Simulation summary

formula	space group	system	method	result
NbPF	Cmmm	-2.4% uniaxial strain along [010]	DFT-PBEsol	volume per atom 15.7 A^3/atom
monoclinic PbGe2SiTe5	No. 8	-	MACE-MPA-0 (machine-learned potential)	enthalpy of formation -0.04 eV atom⁻¹